{"formula": "wurtzite aluminum nitride", "case": "N self-interstitial adjacent to Ge replacing Al, charge +1, Cs symmetry", "xc": "HSE06 at r2SCAN's lattice", "bond length N-N (at the defect) [Å]": 1.341}
{"formula": "beryllium", "sg": "P63/mmc, #194", "case": "in tension along [10-10], other stresses relaxed", "xc": "PBEsol", "true tensile stress (at 1% tensile strain) [GPa]": 3.05, "true tensile stress (at 2.5% tensile strain) [GPa]": 7.35, "true tensile stress (at 5% tensile strain) [GPa]": 13.8, "true tensile stress (at 7.5% tensile strain) [GPa]": 19.4, "true tensile stress (at 10% tensile strain) [GPa]": 24.1, "true tensile stress (at 12.5% tensile strain) [GPa]": 27.9}
{"formula": "germanium substituting for gallium near the interface of amorphous HfO2 on amorphous InGaZnO4", "case": "2.9 Å into the amorphous InGaZnO4 from interface 1", "xc": "HISS", "remark": "one site in one model; shallow levels aren't counted", "stable charge across the gap of amorphous InGaZnO4 [e]": 1}
{"formula": "adsorbed Fe 3-mer on clean rutile-type TiO2(110)", "case": "unreacted with the surface", "xc": "PBEsol", "remark": "the same calculation in r2SCAN+rVV10 missed its lab check; depends on the slab's thickness", "energy of the heaped or upright form less the flat-lying form [eV]": 0.62}
{"formula": "interstitial H near the HfO2/GaN(0001) interface", "case": "5.1 Å into the GaN from interface 2, the N face, (000-1), of GaN against HfO2, bonded to 1 N at charge +1, bonded to 3 Ga at charge -1", "xc": "TASK", "remark": "one site in one model; a metastable level in HSE06; the same calculation in HSE06 missed its lab check", "transition level above valence band of GaN (0/-1) [eV]": 1.25}
{"formula": "osmium", "sg": "P63/mmc, #194", "case": "Nb solute", "xc": "RPBE on r2SCAN geometries", "remark": "the same calculation in r2SCAN missed its lab check on differences between solutes", "equilibrium activation energy of diffusion by vacancies, from its most stable site [eV]": 5.88}
{"formula": "aqueous-phase scission of the silicon–germanium bond in Si(GeH3)(OH)F-GeH3 (a molecular model for SiGe) by the F⁻ ion", "case": "3 further explicit waters, etchant at 1 mol/L, associative path", "xc": "ωB97M-V/C-PCM//B3LYP-D4", "remark": "this method missed its lab check", "Gibbs energy of the reactant complex relative to the separated reactants (25 °C) [kJ/mol]": 17.6, "Gibbs energy of the first intermediate relative to the separated reactants (adduct, 25 °C) [kJ/mol]": -7.3, "Gibbs energy of the second transition state relative to the separated reactants (Si-Ge breaks, 25 °C) [kJ/mol]": 15.1, "Gibbs energy of the second intermediate relative to the separated reactants (with the bond broken and a new group on the center, 25 °C) [kJ/mol]": 2.8, "Gibbs energy of the third transition state relative to the separated reactants (H transfer, 25 °C) [kJ/mol]": 5.4, "Gibbs energy of the product complex relative to the separated reactants (25 °C) [kJ/mol]": -98.9}
{"formula": "3C-silicon carbide", "case": "Al replacing Si adjacent to Al replacing Si, 3C polytype, charge -1, spin 1/2, about C2v symmetry, nucleus: Si with 4 C at 1.87 to 1.90 Å, 4.78 Å from the atom with the most spin, mean of 2 alike", "xc": "HSE06", "remark": "the isotropic part lacks core polarization", "isotropic ²⁹Si hyperfine coupling a [MHz]": 3.41, "axial ²⁹Si hyperfine coupling b (A∥ = a + 2b) [MHz]": -1.98}
{"formula": "the reaction ZrBr4* + SiH3* → ZrBr3* + SiH3Br* on Si-terminated ZrSi2(021) (axes c < a < b)", "xc": "harmonic transition-state theory on rev-vdW-DF2", "remark": "this method missed its lab check on barriers; the saddle is only one stage's, and another may be higher; a lower path, on which other bonds change too, may exist; the barrier may be too low, as DFT didn't follow the whole path; DFT didn't follow the whole path", "log10 of the forward rate constant in s⁻¹ (200 °C, per site at unit coverages)": -3.9, "log10 of the forward rate constant in s⁻¹ (300 °C, per site at unit coverages)": -0.9, "log10 of the forward rate constant in s⁻¹ (400 °C, per site at unit coverages)": 1.2, "log10 of the backward rate constant in s⁻¹ (300 °C, per site at unit coverages)": 5.6}
{"formula": "4-atom Sn cluster on a single sheet of h-BN", "case": "unreacted with the surface", "xc": "rev-vdW-DF2", "remark": "the same calculation in r2SCAN+rVV10 missed its lab check", "energy of the heaped or upright form less the flat-lying form [eV]": 0.34}
{"formula": "monoclinic hafnium oxide", "sg": "P21/c, #14", "case": "interstitial H adjacent to In replacing Hf, charge +1, spin 1/2, about C1 symmetry, nucleus: In with 6 O at 2.07 to 2.33 Å, part of the defect, 2.51 Å from the atom with the most spin", "xc": "HSE06", "remark": "the isotropic part lacks core polarization", "principal ¹¹⁵In hyperfine value (smallest in size) [MHz]": -115, "principal ¹¹⁵In hyperfine value (middle in size) [MHz]": -122, "principal ¹¹⁵In hyperfine value (largest in size) [MHz]": -123}
{"formula": "bare, unpassivated (110) GaAs", "case": "surface Ga atom (bonded to 3 As, and to N of the adsorbate; 0.2 Å below the adsorbate-free surface's top heavy atom) beside intact adsorbed SiH(NMe2)3, coverage 0.74 per nm²", "xc": "PBEsol ΔSCF on r2SCAN+rVV10 geometries", "remark": "its lab check passed, but had no case like this; its calibration, in a metal, may not carry over", "core-level Ga 2p3/2 binding energy (from the vacuum level of the adsorbate-free surface, calibrated to one measured line) [eV]": 1121.72}
{"formula": "otherwise clean Si0.75Ge0.25(001)-2×1", "case": "band of the Si-H stretch of SiH bonded to three Si (one mode per cell) at the reacting site before the step Cl* + H* → HCl(g) (at neighbouring atoms of two dimers in one row (Si-Cl and Si-H)), 2.4 nm² cell", "xc": "rev-vdW-DF2", "harmonic wavenumber [cm-1]": 2100}
{"formula": "diamond (carbon)", "case": "monovacancy adjacent to Ge at a substitutional site, charge +1, spin 1/2, about C2h symmetry, nucleus: C with 4 C at 1.51 to 1.55 Å, 1.51 Å from the atom with the most spin, mean of 4 alike", "xc": "r2SCAN on HSE06 geometries", "net spin on the atom (in its Voronoi cell) [electrons]": 0.005}
{"formula": "clean rutile GeO2(110) slab", "case": "ordered monolayer of the phosphonic acid C4H11O3P (R-PO(OH)2 → RPO3H* + H*, R = butyl, H* on a surface anion)", "xc": "r2SCAN+rVV10 on rev-vdW-DF2 geometries", "remark": "this kind of calculation missed its lab check; sensitive to the slab's thickness; at one density or more, not every molecule is bonded to the surface; at one density or more, protons moved, so the layer isn't quite the equation's product; at one density or more, a proton has passed between the heads, so the equation gives their average form", "packing density with the lowest energy per molecule (out of 2.8, 3.74 and 4.2) [molecules/nm²]": 2.80}
{"formula": "H interstitial near the o-Hf0.5Zr0.5O2(100)/a-Al2O3 interface", "case": "0.1 Å into the amorphous Al2O3 from interface 1, bonded to 1 O at charge +1, bonded to 2 Al at charge -1", "xc": "r2SCAN", "remark": "one site in one model; a metastable level in HSE06; the H stays a proton, with its electrons on the stack's own atoms; its depth differs with its charge; the same calculation in HSE06 missed its lab check", "transition level above valence band of orthorhombic Hf0.5Zr0.5O2 (0/-1) [eV]": 2.12}
{"formula": "single P atom on a freestanding 1H-WS2 monolayer with one S vacancy in the top surface", "case": "where it lands from below", "xc": "HSE06-D3(BJ) on r2SCAN+rVV10 geometries", "net spin moment [μB]": 1, "calculated gap between the filled and empty levels at Γ (in a periodic sheet of 80 atoms) [eV]": 0.99}
{"formula": "the gas-phase ligand exchange TaCp(CO)4 + AlH3 → TaH(CO)4 + AlH2Cp", "xc": "transition-state theory with Eckart tunneling on PBE0-D3(BJ)//ωB97X-D3(BJ)", "remark": "not checked against measurements; in ωB97M-V at 300 °C it's limited by the products' separation, so only an upper bound", "log10 of the rate constant in cm³ molecule⁻¹ s⁻¹ (100 °C, high-pressure limit)": -38.9, "log10 of the rate constant in cm³ molecule⁻¹ s⁻¹ (200 °C, high-pressure limit)": -32.1, "log10 of the rate constant in cm³ molecule⁻¹ s⁻¹ (300 °C, high-pressure limit)": -27.7, "log10 of the rate constant in cm³ molecule⁻¹ s⁻¹ (400 °C, high-pressure limit)": -24.5}
{"formula": "a 4-atom Fe cluster on monolayer 1T-HfS2", "case": "lowest flat-lying form", "xc": "r2SCAN+rVV10", "shortest Fe-Fe distance within the cluster [Å]": 2.33, "shortest distance to a surface S atom [Å]": 2.18, "net Bader charge on the cluster [e]": 1.60, "net Hirshfeld spin moment on the cluster [μB]": 9.4, "adhesion energy against the free cluster frozen in this shape (positive if bound) [eV]": 7.98}
{"formula": "the reaction CH3NCH* → CH3NC* + H* on Si-terminated Mo5Si3(110)", "xc": "optB88-vdW//rev-vdW-DF2", "remark": "not checked against measurements", "reaction energy (each species adsorbed separately) [eV]": 0.38}
{"formula": "ZrO2 in the tetragonal P42/nmc phase", "case": "clamped to the polar phase's (101) plane at +1% biaxial strain, in its own lowest orientation", "xc": "PBEsol", "remark": "the same calculation in r2SCAN+rVV10 missed its lab check", "energy relative to the polar Pca21 film [meV per formula unit]": 24.0}
{"formula": "bare MgO(100)", "case": "etch step NF3(g) → F (on 1 Mg) + NF2 (on 3 Mg and 1 O), with the surface's O-Mg and Mg-O parted (NF3 breaking its N-F bond), 1.41 nm² cell", "xc": "RPBE//r2SCAN+rVV10", "remark": "not checked against measurements", "adsorption energy before reaction (negative if bound) [eV]": 0.15, "reaction energy (from the separated reactants to the product) [eV]": -0.15}
{"formula": "bare α-Al2O3(0001)", "case": "N atom (bonded to 2 H and C, and to Al of the surface) of intact adsorbed MeNH2, coverage 0.73 per nm²", "xc": "r2SCAN+rVV10", "bond length N-H [Å]": 1.02, "bond length N-C [Å]": 1.49, "bond length N-Al (to the surface) [Å]": 1.96, "height above the adsorbate-free surface's top heavy atom [Å]": 2.3}
{"formula": "Si(110) slab with H atoms on the remaining surface sites", "case": "gain peak (mostly the antisymmetric B-H stretch of BH2 bonded to Ge) in the infrared difference spectrum (after less before, reacting groups only, field normal to the surface, 20 cm-1 line width) of the step BH3(g) → BH2* + H* (at two bonded surface atoms (bare Ge and bare Ge)), 1.3 nm² cell", "xc": "r2SCAN+rVV10", "remark": "the product may have lower forms", "harmonic wavenumber [cm-1]": 2682}
{"formula": "amorphous indium zinc oxide with an atomic In:Zn ratio of 5:1", "case": "In atom (neighbours O at 2.06, 2.13, 2.27 and 2.30 Å; H at 1.82 Å; nearest metal Zn at 3.29 Å; 1.82 Å from the defect) at an O vacancy holding one H (charge -1; as H on metal; the missing O was bonded to 4 In; nearest metals In at 2.0 Å, In at 2.2 Å, In at 2.3 Å, In at 2.4 Å and Zn at 3.3 Å)", "xc": "r2SCAN ΔSCF", "remark": "not checked against measurements; a learned potential made the glass; it may ionize in a larger cell; metals trap two of the electrons, and in HSE06 such forms are almost never as stable as charge +1; without the cell's charged background, about 0.2 eV higher per unit of positive charge", "core-level In 3d binding-energy shift (relative to its element's mean in the defect-free film) [eV]": 0.18}
{"formula": "clean c-TaN(100) with a distorted structure", "case": "Si atom (bonded to 3 H and Si, and to N of the surface) of intact adsorbed Si2H6, coverage 0.65 per nm²", "xc": "r2SCAN ΔSCF on r2SCAN+rVV10 geometries", "remark": "its lab check passed, but had no case like this; the thin slab distorts; the surface is metastable, as it has a lower form; the slab is probably too thin, so it may be 0.4 eV off; at best metastable, as a reacted form is lower", "core-level Si 2p3/2 binding energy (from the Fermi level, calibrated to one measured line) [eV]": 101.28}
{"formula": "the reaction 3/2 ScCp2Cl(g) + 11/2 SiH2I2(g) → ScSi(s) + 1/2 ScCl3(g) + 2 SiHI3(g) + 5/2 SiI2(g) + 15/2 C2H2(g) + 9/2 H2(g)", "xc": "RPBE//rev-vdW-DF2", "remark": "this method missed its lab check, putting depositions too far uphill", "electronic reaction energy [eV]": 19.54, "reaction free energy with each gas at 1 bar (200 °C) [eV]": 11.35, "reaction free energy with each gas at 1 bar (300 °C) [eV]": 9.84, "reaction free energy with each gas at 1 bar (400 °C) [eV]": 8.32}
{"formula": "amorphous indium gallium zinc oxide with an atomic ratio of In:Ga:Zn = 3:2:1", "case": "O atom (bonded to 2 In and 1 Ga; to 2 In and 2 Ga without the defect; 2.15 Å from the defect) at an O vacancy (charge +2; the missing O was bonded to 1 In and 2 Ga; nearest metals In at 2.2 Å, Ga at 2.4 Å, Ga at 3.2 Å, In at 3.7 Å and Ga at 3.8 Å)", "xc": "r2SCAN", "remark": "not checked against measurements; a learned potential made the glass; without the cell's charged background, about 0.2 eV higher per unit of positive charge; with the core hole its sign may differ", "initial-state O 1s binding-energy shift (relative to its element's mean in the defect-free film) [eV]": 0.65, "initial-state O 1s binding-energy shift (relative to the same atom without the defect) [eV]": 0.40}
{"formula": "gas-phase dissociative ionization e⁻ + Co(CO)(NO)(NMe3) → Co(NO)(NMe3) + CO⁺ + 2 e⁻", "xc": "PBE0-D3(BJ)//ωB97X-D3(BJ)", "remark": "not checked against measurements", "thermochemical threshold energy at 0 K [eV]": 15.47}
{"formula": "amorphous indium gallium zinc oxide with an atomic ratio of In:Ga:Zn = 1:1:4", "case": "Ga atom (with a share of the trapped electrons; neighbours O at 1.91, 1.91 and 1.93 Å; nearest metal Zn at 2.56 Å; 1.54 Å from the defect) at an O vacancy (charge 0; the missing O was bonded to 1 Ga and 2 Zn; nearest metals Ga at 1.5 Å, Zn at 1.7 Å, Zn at 2.2 Å, Zn at 3.1 Å and Zn at 3.2 Å)", "xc": "r2SCAN", "remark": "not checked against measurements; a learned potential made the glass; with the core hole its sign may differ", "initial-state Ga 1s binding-energy shift (relative to its element's mean in the defect-free film) [eV]": 0.29, "initial-state Ga 1s binding-energy shift (relative to the same atom without the defect) [eV]": 0.13}
{"formula": "non-crystalline ZnSnO3", "case": "reaction Sn-O + HF → Sn-F + H-O of one molecule with one Sn-O bond, at one 2.05 Å bond picked for a low transition state, with the attacked Sn bonded to 6 O, and the leaving O to 3 Sn at angles of 109° and 144° to the bond", "xc": "rev-vdW-DF2 on r2SCAN+rVV10 geometries", "remark": "barely checked against measurements; a learned potential made the glass; probably about 0.2 eV too low, to judge by coupled cluster on molecules; the search is unsure in glasses with a metal; the attacked bond doesn't fully break; the energy may include a settling of the glass", "transition-state energy (relative to the free gas and the empty glass) [eV]": 0.11}
{"formula": "SiH2I2* → SiH2I* + I* elementary reaction on Si-terminated TaSi2 ((10-12) facet) with an I precoverage of 6.5 per nm²", "case": "1.53 nm² cell", "xc": "harmonic transition-state theory on RPBE//rev-vdW-DF2", "remark": "the surface itself rearranges; an adsorbed state may be short-lived; it may split as it lands; the barrier may be far too high, as the path may not begin at the reactant's lowest pose; the layer rearranges into a higher form than its reference, and a lower one may exist; the search may have missed a lower arrangement of the layer; the reactant is unbound in this method, so this means little", "log10 of the forward rate constant in s⁻¹ (200 °C)": -24.9, "log10 of the forward rate constant in s⁻¹ (300 °C)": -18.5, "log10 of the forward rate constant in s⁻¹ (400 °C)": -13.9}